DFT results

tetragonal perovskite lead titanate, +3% uniaxial strain along [110]
functional: GGA-PBEsol
remark: doubtful
axial stress under uniaxial loading (tensile positive): 5.595 GPa

L12 LuAl3 (Pm-3m)
functional: MACE-MPA-0 (machine-learned potential)
isotropic shear modulus μ (Hill approximation): 61.58 GPa
isotropic Young's modulus in the Voigt–Reuss–Hill (VRH) scheme: 147.0 GPa
C11: 145.5 GPa
C12: 47.22 GPa
C44: 71.60 GPa
Voigt-Reuss-Hill Poisson ratio ν_VRH: 0.194

zinc-blende germanium carbide (#216)
functional: GGA-PBEsol
theoretical electronic band gap: 1.53 eV

rhombohedral Zn4P3 (#166)
functional: rev-vdW-DF2
crystallographic density D_x: 5.040 g/cm3
⟨d_NN⟩: 2.448 Å
length of lattice vector a: 3.727 Å
c-axis lattice parameter: 29.12 Å
mean first-shell distance at the Zn site: 2.533 Å